Computed values

Compound; Space group; Case; Method; Result
magnesium silicide Mg₅Si; P6̄2m; -; PBEsol; "wavenumber of the lowest-lying optical phonon at the Brillouin zone centre (negative if imaginary) 118.4 cm⁻¹; mean free path of electrons at 300 K 10.02 nm"
ordered Sn₀.₅Ge₀.₅O; P4mm; biaxially strained by -4.5% in the (001) plane, cell otherwise fixed; r2SCAN+rVV10; wavenumber of the lowest-lying optical phonon at the Brillouin zone centre (negative if imaginary) 129.4 cm⁻¹
ZnCd2STe2; C222; -; LDA; wavenumber of the lowest-lying optical phonon at the Brillouin zone centre (negative if imaginary) 19.19 cm⁻¹
Cu2SiS3; Cmc21; -; SevenNet-l3i5 (machine-learned potential); wavenumber of the lowest-lying optical phonon at the Brillouin zone centre (negative if imaginary) 66.61 cm⁻¹
AgIn₂PS₂; I4̄m2; -; MACE-MPA-0 (machine-learned potential); wavenumber of the lowest-lying optical phonon at the Brillouin zone centre (negative if imaginary) 44.35 cm⁻¹
dhcp palladium; P6₃/mmc; -; PBEsol; wavenumber of the lowest-lying optical phonon at the Brillouin zone centre (negative if imaginary) 57.14 cm⁻¹
W-Al compound W₂Al; P3̄m1; -; HSE06; wavenumber of the lowest-lying optical phonon at the Brillouin zone centre (negative if imaginary) 165.1 cm⁻¹
Ca-Cu-In compound CaCu₄In; F4̄3m; uniaxial [001] strain of +0.75%; r²SCAN; wavenumber of the lowest-lying optical phonon at the Brillouin zone centre (negative if imaginary) 102.8 cm⁻¹
KRb3Ag4Se4; I4mm; +5.4% shear strain between [001] and [110]; PBEsol; wavenumber of the lowest-lying optical phonon at the Brillouin zone centre (negative if imaginary) 30.40 cm⁻¹
L12 CrNi₃; -; uniaxial [001] strain of -1%; SevenNet-l3i5 (machine-learned potential); wavenumber of the lowest-lying optical phonon at the Brillouin zone centre (negative if imaginary) 162.5 cm⁻¹
CaZrHf2O7; C2; -; r²SCAN; "wavenumber of the lowest-lying optical phonon at the Brillouin zone centre (negative if imaginary) 47.75 cm⁻¹; average high-frequency dielectric constant 3.563; directionally averaged long-wavelength refractive index 1.888"
In2Ga4As3Sb3; P3m1; -; r²SCAN; wavenumber of the lowest-lying optical phonon at the Brillouin zone centre (negative if imaginary) 28.94 cm⁻¹
LuGeTe₃; P3̄1m; -; SevenNet-0+D3(BJ) (machine-learned potential); wavenumber of the lowest-lying optical phonon at the Brillouin zone centre (negative if imaginary) 37.38 cm⁻¹
calcium tungsten fluoride CaWF₆; P312; lattice parameters set to SrWF₆ values; PET-MAD-S 1.6 (machine-learned potential); wavenumber of the lowest-lying optical phonon at the Brillouin zone centre (negative if imaginary) 84.05 cm⁻¹
Cs₄RbCuO₂Te; P4/mmm; +2.25% [110]/[001] shear strain; PBEsol; wavenumber of the lowest-lying optical phonon at the Brillouin zone centre (negative if imaginary) 27.13 cm⁻¹
Mg₄SnC₂Sb; P6̄m2; -; PET-OMAD-S (machine-learned potential); wavenumber of the lowest-lying optical phonon at the Brillouin zone centre (negative if imaginary) 24.78 cm⁻¹
cesium aluminum telluride CsAlTe₂; C2/c; -; r²SCAN; "wavenumber of the lowest-lying optical phonon at the Brillouin zone centre (negative if imaginary) 22.44 cm⁻¹; average high-frequency dielectric constant 4.311; directionally averaged long-wavelength refractive index 2.076"
Cd4Zn2Se2Te3S; P1; +1% biaxial strain in the (100) plane; MACE-MPA-0 (machine-learned potential); wavenumber of the lowest-lying optical phonon at the Brillouin zone centre (negative if imaginary) 37.49 cm⁻¹
molybdenum cobalt boride Mo₂CoB₂; Immm; -; PET-OMAD-S (machine-learned potential); wavenumber of the lowest-lying optical phonon at the Brillouin zone centre (negative if imaginary) 209.2 cm⁻¹
calcium gold antimonide CaAuSb; P6₃mc; uniaxial [11̄00] strain of -2.4%; PET-OMat-S (machine-learned potential); wavenumber of the lowest-lying optical phonon at the Brillouin zone centre (negative if imaginary) 47.04 cm⁻¹
ordered Hg₀.₅Zn₀.₅Te; I4̄2d; at a pressure of 1.5 GPa; PET-OMAD-S (machine-learned potential); wavenumber of the lowest-lying optical phonon at the Brillouin zone centre (negative if imaginary) 19.02 cm⁻¹
vanadium palladium silicide V₂PdSi₂; Immm; lattice parameters set to Ti₂PdSi₂ values; r²SCAN; wavenumber of the lowest-lying optical phonon at the Brillouin zone centre (negative if imaginary) 86.66 cm⁻¹
calcium telluride; P6₃/mmc; -; HISS; wavenumber of the lowest-lying optical phonon at the Brillouin zone centre (negative if imaginary) 84.47 cm⁻¹
Cs₂P₂SO₅; Imm2; -; r²SCAN; "wavenumber of the lowest-lying optical phonon at the Brillouin zone centre (negative if imaginary) -37.15 cm⁻¹; average high-frequency dielectric constant 2.316; directionally averaged long-wavelength refractive index 1.522"
CrRh4; I4/m; -1% uniaxial strain along [100]; r²SCAN; wavenumber of the lowest-lying optical phonon at the Brillouin zone centre (negative if imaginary) 164.0 cm⁻¹
Hf-Ga-Pb compound Hf₂GaPb₃; P4̄m2; at a pressure of 3 GPa; SevenNet-0 (machine-learned potential); wavenumber of the lowest-lying optical phonon at the Brillouin zone centre (negative if imaginary) 30.60 cm⁻¹
InSiTe3; P-31m; +0.8% biaxial strain in the (0001) plane; MACE-MPA-0+D3(BJ) (machine-learned potential); wavenumber of the lowest-lying optical phonon at the Brillouin zone centre (negative if imaginary) 32.89 cm⁻¹
PbBrI; R3̄m; biaxially strained by +2% in the (0001) plane, cell otherwise fixed; r2SCAN+D3(BJ); wavenumber of the lowest-lying optical phonon at the Brillouin zone centre (negative if imaginary) 13.89 cm⁻¹
HCdOF; Pnma; -; PBEsol; wavenumber of the lowest-lying optical phonon at the Brillouin zone centre (negative if imaginary) 46.75 cm⁻¹
calcium niobium oxide Ca₅NbO₆; C2/m; uniaxial [100] strain of -1.2%; PET-OMat-S (machine-learned potential); wavenumber of the lowest-lying optical phonon at the Brillouin zone centre (negative if imaginary) 152.4 cm⁻¹
ordered In₀.₂Ga₀.₈P; R3m; uniaxial [0001] strain of -1%; r²SCAN; "wavenumber of the lowest-lying optical phonon at the Brillouin zone centre (negative if imaginary) 49.52 cm⁻¹; average high-frequency dielectric constant 9.473; directionally averaged long-wavelength refractive index 3.078"
CsBa₂O₆At; R3̄; lattice parameters set to RbBa₂O₆At values; HISS; wavenumber of the lowest-lying optical phonon at the Brillouin zone centre (negative if imaginary) 74.93 cm⁻¹